{"compound": "Bi2Te3-type In₂Te₃", "method": "r2SCAN+rVV10", "formation energy from the elements [eV/atom]": -0.4, "experimental value": "In2Te3 (F-43m): formation enthalpy -47 kcal/mol, or -0.408 eV/atom (298 K)"}